{"compound": "hexagonal Sr2Li2PAs", "space_group": "P-6m2", "method": "PET-OMat-S (machine-learned potential)", "remark": "without LO-TO splitting", "top zone-centre optical mode [1/cm]": 396}
{"compound": "ZrNb2C2", "space_group": "R-3m", "method": "DFT (PBEsol)", "remark": "without LO-TO splitting", "top zone-centre optical mode [1/cm]": 616}
{"compound": "BaAuIn2Ge", "space_group": "I4mm", "method": "DFT (PBEsol)", "remark": "without LO-TO splitting", "top zone-centre optical mode [1/cm]": 189}
{"compound": "tetragonal Lu2Ba2O5", "space_group": "P4/mmm", "system": "external pressure of 12 GPa", "method": "r2SCAN meta-GGA", "remark": "without LO-TO splitting", "top zone-centre optical mode [1/cm]": 810}
{"compound": "trigonal Pt2SnSe6", "space_group": "P-3m1", "system": "biaxially strained by +1% in the (0001) plane", "method": "rVV10", "remark": "without LO-TO splitting", "top zone-centre optical mode [1/cm]": 222}
{"compound": "CaHgBr2", "space_group": "R-3m", "method": "DFT (PBEsol)", "remark": "without LO-TO splitting", "top zone-centre optical mode [1/cm]": 234}
{"compound": "tetragonal RuNb5", "space_group": "P4/mmm", "system": "ε_[100] = +0.8%, uniaxial", "method": "DFT (PBEsol)", "remark": "without LO-TO splitting", "top zone-centre optical mode [1/cm]": 250}
{"compound": "Sb4Se3", "space_group": "R-3m", "method": "PET-OMat-S+D3(BJ) (machine-learned potential)", "remark": "without LO-TO splitting", "top zone-centre optical mode [1/cm]": 187}
{"compound": "orthorhombic AgPS", "space_group": "Pnma", "system": "external pressure of 3 GPa", "method": "DFT (PBEsol)", "remark": "without LO-TO splitting", "top zone-centre optical mode [1/cm]": 518}
{"compound": "KHClI", "space_group": "Pm", "method": "HSE06 hybrid DFT", "remark": "without LO-TO splitting", "top zone-centre optical mode [1/cm]": 2277}
{"compound": "trigonal Zn5Ca3S5Se3", "space_group": "P3m1", "method": "DFT (PBEsol)", "remark": "without LO-TO splitting", "top zone-centre optical mode [1/cm]": 376}
{"compound": "tetragonal AuRuZrMg", "space_group": "P4mm", "method": "PET-OMat-S (machine-learned potential)", "remark": "without LO-TO splitting", "top zone-centre optical mode [1/cm]": 304}
{"compound": "CV2", "space_group": "P-3m1", "system": "+2.4% uniaxial strain along [11-20], other dimensions held", "method": "GFN1-xTB (tight binding)", "remark": "without LO-TO splitting", "top zone-centre optical mode [1/cm]": 419}
{"compound": "trigonal Mg2Cd2STe3", "space_group": "P3m1", "method": "PET-MAD-S 1.6 (machine-learned potential)", "remark": "without LO-TO splitting", "top zone-centre optical mode [1/cm]": 302}
{"compound": "rhombohedral Al4GaN3As2", "space_group": "R3m", "method": "MACE-MPA-0 (machine-learned potential)", "remark": "without LO-TO splitting", "top zone-centre optical mode [1/cm]": 748}
{"compound": "monoclinic Pt2Hf2S2Te5Se", "space_group": "Cm", "method": "DFT (PBEsol)", "remark": "without LO-TO splitting", "top zone-centre optical mode [1/cm]": 373}
{"compound": "hexagonal Cu2Cd3Zr3", "space_group": "P-62m", "method": "DFT (PBEsol)", "remark": "without LO-TO splitting", "top zone-centre optical mode [1/cm]": 216}
{"compound": "tetragonal Rb2K2SSe", "space_group": "P4mm", "method": "PET-OMat-S (machine-learned potential)", "remark": "without LO-TO splitting", "top zone-centre optical mode [1/cm]": 186}
{"compound": "monoclinic Sn5GeSi3C", "space_group": "Cm", "system": "(001) plane strained biaxially by -4.5%, remaining dimensions unchanged", "method": "DFT (PBEsol)", "remark": "without LO-TO splitting", "top zone-centre optical mode [1/cm]": 592}
{"compound": "Ag2ZnBr4", "space_group": "I-4", "method": "SevenNet-0 (machine-learned potential)", "remark": "without LO-TO splitting", "top zone-centre optical mode [1/cm]": 190}
{"compound": "LiYOSe", "space_group": "R3m", "method": "DFT-LDA", "remark": "without LO-TO splitting", "top zone-centre optical mode [1/cm]": 385}
{"compound": "Ca2Nb2O7", "space_group": "C2/m", "method": "PET-OMAD-S (machine-learned potential)", "remark": "without LO-TO splitting", "top zone-centre optical mode [1/cm]": 856}
{"compound": "tetragonal Zn2La2AsSbO2", "space_group": "P4mm", "system": "biaxially strained by +1.6% in the (001) plane", "method": "MACE-MPA-0 (machine-learned potential)", "remark": "without LO-TO splitting", "top zone-centre optical mode [1/cm]": 406}
{"compound": "CdHgTe2", "space_group": "Pmn21", "method": "r2SCAN meta-GGA", "remark": "without LO-TO splitting", "top zone-centre optical mode [1/cm]": 147}